Simulation summary

| Formula | Space group | Functional | Electronic DOS in a window of about ±0.4 eV centered on the Fermi energy [states/eV per atom] |
|---|---|---|---|
| RuNiAl2 | P4mm | DFT (PBE) | 0.470 |
| Al3B5N8 | P3m1 | revTPSS | 0.172 |